{"compound": "BF3/Mo(321)", "method": "detailed balance with unit sticking on optB88-vdW//rev-vdW-DF2", "remark": "the same calculation in rev-vdW-DF2 missed its lab check on binding energies", "log₁₀ of the desorption rate coefficient in s⁻¹ at 200 °C": 8.1, "log₁₀ of the desorption rate coefficient in s⁻¹ at 300 °C": 9.4, "log₁₀ of the desorption rate coefficient in s⁻¹ at 400 °C": 10.3}
{"compound": "C2H2 adsorbed on Ru(0001)", "method": "detailed balance with unit sticking on optB88-vdW//rev-vdW-DF2", "remark": "the same calculation in rev-vdW-DF2 missed its lab check on binding energies", "log₁₀ of the desorption rate coefficient in s⁻¹ at 200 °C": -14.8, "log₁₀ of the desorption rate coefficient in s⁻¹ at 300 °C": -9.3, "log₁₀ of the desorption rate coefficient in s⁻¹ at 400 °C": -5.5}